Simulation summary

DFT (r2SCAN) gives Cl on the Al sublattice at the Σ3 (112)[1-10] symmetric tilt GB of Cu3Au-structured Al3Sc (X_Al substitutional at the GB, distance to GB plane 0.3 Å, one X atom per 1.64 nm²) (remark: not checked against measurements) an E_seg relative to a substitutional site in bulk Al3Sc (negative if bound) of -1.32 eV.